Computed values

Within r²SCAN+rVV10, Pt(MeCp)Me3 adsorbed on hydroxylated monoclinic HfO2(-111), with 2.3 terminal OH, 2.3 bridging OH and 2.3 H2O per nm² (coverage 0.76 per nm², intact) is found to have a shortest bond from adsorbate C to surface Hf of 3.03 Å and a largest change in Pt-C bond length on adsorption of 0.041 Å.